Simulation summary

amorphous indium gallium zinc oxide with an atomic ratio of In:Ga:Zn = 3:1:1, O atom (neighbours Zn at 1.98 Å (which has 5 O), Zn at 2.08 Å (6 O), In at 2.14 Å (5 O), In at 2.18 Å (5 O)), non-defective cell, melt-quench realization 8
functional: HSE06 ΔSCF on r2SCAN geometries
remark: not checked against measurements; a learned potential made the glass
O 1s core-level shift (CLS) from the mean O binding energy in the pristine film: -0.33 eV